First-principles data

- polar orthorhombic (Pca21) Hf0.5Zr0.5O2 with Y on 6.25% of the cation sites and Ta on 6.25% of the cation sites, clamped to the polar phase's (001) plane at -2% biaxial strain, in its own lowest orientation, one quasi-random Hf14Zr14Y2Ta2O64 cell: PBEsol (remark: not checked against measurements) energy relative to the polar orthorhombic Pca2_1 film -22.2 meV per formula unit
- missing O atom with H added, near the boundary of amorphous ZrO2 on amorphous Al2O3, 5.4 Å into the amorphous ZrO2 from interface 1: HSE06 (remark: one site in one model; its depth differs with its charge) total spin magnetic moment (q = 0) 1 μB, nearest-neighbour distance of the H atom (H–Zr), q = 0 2.014 Å, IAO charge of the H atom, charge state 0 -0.28 e, maximum on-site spin moment from Hirshfeld partitioning, on Zr, charge state 0 0.25 μB
- wurtzite aluminium nitride, P substituting for N, net spin 1 μB at charge +1 and 0 μB at charge 0: r²SCAN (remark: from an extrapolated curve; such barriers missed their lab check, and real ones can be far lower) classical barrier to hole trapping by the defect in charge state 0, from configuration-coordinate curves 0.01 eV, hole capture barrier from Marcus theory (initial charge state 0) 0.01 eV
- InGaZnO4 (indium gallium zinc oxide) [P2/m], defect pair of a Ga vacancy defect and Al substituting for Ga, with its cations ordered, net spin 1 μB at charge -2 and 0 μB at charge -3, in a metastable form at charge -3: DD-r2SCAN (3-/2-) charge transition level above the VBM 2.40 eV, (3-/2-) charge transition level below the CBM 1.69 eV
- transition state of the gas-phase oxygen transfer Ir(hfac)(CO)2 + N2O → IrO(hfac)(CO)2 + N2, singlet path, step 1 of 2; hfac: hexafluoroacetylacetonate: ωB97X-D3(BJ) imaginary frequency ν‡ (absolute value) 719 cm-1, Hirshfeld charge of the first reactant fragment 0.20 e
- [Cd(HSO4)(H2O)5]+ (solvent: water), octahedral, singlet, ligand bound by 1 sulfuryl O, protonated at sulfuryl O; ligand, in any protonation state: sulfate: B3LYP-D4/C-PCM with 12 explicit outer waters mean bond length from Cd to the ligand's sulfuryl O 2.362 Å, mean Cd–O(water) bond distance 2.328 Å, number of H-bonds donated by the solute to the outer waters 9, number of HOH···solute hydrogen bonds from the outer waters 4
- MoC (molybdenum monocarbide) [P-6m2], (11-20) face, WC-type structure, 16.0 Å slab, relaxed in the 1×1 cell, cut between atomic planes 1.46 Å apart, with Mo and C outermost on both sides, for the Mo atom 1.37 Å below the outermost atom: r²SCAN outward displacement from the ideal bulk position -0.01 Å, magnitude of the lateral shift from the unrelaxed bulk position 0.01 Å, q_Bader 1.38 e, closest Mo-C contact 2.145 Å
- gaseous GeHEt, name: ethylhydridogermanium: G0W0@ωB97X-D3(BJ)//ωB97X-D3(BJ) ionisation energy of occupied level 1, counted from the highest, degenerate levels grouped 8.7 eV, ionisation energy of occupied level 2, counted from the highest, degenerate levels grouped 10.6 eV, ionisation energy of occupied level 3, counted from the highest, degenerate levels grouped 12.7 eV, ionisation energy of occupied level 4, counted from the highest, degenerate levels grouped 13.1 eV, ionisation energy of occupied level 5, counted from the highest, degenerate levels grouped 14.5 eV, ionisation energy of occupied level 6, counted from the highest, degenerate levels grouped 15.4 eV
- rhombohedral barium titanium oxide, Zr substituting for Ba, in the growth that favours it most, with chemical potentials relative to the elements of -2.19 eV for Zr and -2.21 eV for Ba: r2SCAN with HSE06 band edges (remark: not checked against measurements) charge-state +2 formation energy (EF at the VB maximum) -5.08 eV, defect formation energy E^f for a mid-gap Fermi level -1.12 eV
- zinc-blende aluminium arsenide [F-43m], defect pair of Te substituting for As and Be substituting for Al, charge 0, atom: Te with 1 Be at 2.54 Å and 3 Al at 2.67 Å, part of the defect: r²SCAN ground-state Bader charge of Te -1.41 e
- bare InAs(110), band of the symmetric Mo-O stretch of O bonded to In and Mo (one mode per cell) at the reacting site after the step MoO2Cl2 → MoO2Cl* + Cl*, 1.6 nm² cell: PBEsol (remark: the product may have lower forms) harmonic vibrational wavenumber ν̃ 891 cm-1
- zinc-blende carborundum, defect pair of H at an interstitial site and N substituting for C, 3C polytype, charge 0, C2v symmetry, local vibrational mode: the 3rd highest of 4: RPBE at r2SCAN's lattice ω_harm 1341 cm-1
- step with initial state CO* and final state C* + O* on Ir (100): rev-vdW-DF2 (remark: this method missed its lab check) activation energy (Ea) relative to the adsorbed reactant state 2.12 eV, apparent activation energy relative to the gas-phase reactant -0.12 eV
- rutile stannic oxide [P42/mnm], Os substituting for Sn, charge +3, spin 1/2, about D2h symmetry, nucleus: Sn with 6 O at 2.03 to 2.18 Å, 3.24 Å from the atom with the most spin, mean of 2 alike: PBEsol on HSE06 geometries (remark: the isotropic part lacks core polarization) isotropic component of the tin-119 hyperfine tensor -873 MHz, ¹¹⁹Sn dipolar hyperfine coupling T (A∥ = a_iso + 2T) -27.6 MHz
- hydroxylated m-HfO2(-111) with 2.3 terminal and 2.3 bridging OH groups per nm², band of the bend of OH bonded to two Hf (the higher in wavenumber of 2 such; 3 modes per cell) at the reacting site before the step O-H* + TaCl5 → O-TaCl4* + HCl, 1.3 nm² cell: PBEsol (remark: such values missed their lab check in r2SCAN+rVV10) ω_harm (intensity-weighted mean) 1136 cm-1
- bare β-Ga2O3(010), ordered monolayer of the amine C6H7N (R-NH2 → RNH2*, R = phenyl), 4.37 molecules per nm², 3 per cell: rev-vdW-DF2 (remark: not checked against measurements; the uncoated surface has a lower, rebuilt form) ΔE_rxn per molecule (vs uncoated surface + gas, negative if favourable) -1.67 eV, reaction energy per unit area relative to the uncoated surface and gas-phase molecules (negative = favorable) -7.3 eV/nm²